Formula & Space group & System & Method & Remark & Result \\
\hline
Al$_{3}$InSb$_{3}$N & No. 160 & - & MACE-MPA-0 (machine-learned potential) & - & cell volume per atom 25 Å³/atom \\
AgAl4 & R-3m & - & GGA-PBEsol & - & cell volume per atom 16 Å³/atom \\
Ba$_{3}$ZrHf$_{2}$O$_{9}$ & No. 123 & point defect V$_{\mathrm{Ba}}^{×}$ (site 1 of 2), 30 atoms/cell & r²SCAN & - & maximum site-projected spin moment 0.144 Bohr magnetons \\
Cd3HgTe4 & Cm & (010) surface, 9.2 Å film & GGA-PBEsol & - & ionization potential 5.3 eV \\
SnGeTe$_{2}$ & No. 6 & point defect Te$_{\mathrm{i}}^{×}$, 24-atom cell, μ$_{i}$ = μ$_{i}$(pure element) & SCAN & doubtful: it includes the strain energy of another functional's geometry & E$_{f}$ 2.8 eV \\
Cs2Pb2Cl3I3 & Pmmm & - & LDA & - & E$_{form}$ -1.5 eV per atom \\
LaPtGe & No. 109 & - & GGA-PBE & - & cell volume per atom 23 Å³/atom \\
LuScSiGeO$_{7}$ & No. 1 & - & GGA-PBE & doubtful: it includes the strain energy of another functional's geometry & excess enthalpy over a mechanical mixture of C2 LuScSi$_{2}$O$_{7}$ and C2 LuScGe$_{2}$O$_{7}$ 6.209 meV per atom \\
GeHfN$_{2}$O & No. 8 & - & MACE-MPA-0+D3(BJ) (machine-learned potential) & - & E$_{form}$ -1.4 eV per atom \\
PrFe$_{2}$GaSb & No. 107 & - & SevenNet-l3i5 (machine-learned potential) & doubtful: it relaxed to a cell whose proportions differ from the given one's by over 8% & elastic tensor component C$_{44}$ 44.93 GPa; ν$_{VRH}$ 0.273; speed of sound (longitudinal, polycrystalline) 3.860 km s⁻¹; transverse sound velocity v$_{t}$ of the polycrystalline aggregate 2.156 km s⁻¹; θ$_{D}$^el 268.5 K \\
TiTaSi$_{4}$ & No. 22 & point defect Nb$_{\mathrm{Ti}}$, 1 out of 6 & GGA-PBE & - & substitutional energy 0.2 eV \\
WGeSi & I4mm & - & SevenNet-0 (machine-learned potential) & - & elastic tensor component C$_{44}$ 48.11 GPa; ν$_{VRH}$ 0.363; speed of sound (longitudinal, polycrystalline) 4.855 km s⁻¹; transverse sound velocity v$_{t}$ of the polycrystalline aggregate 2.251 km s⁻¹; θ$_{D}$^el 309.5 K \\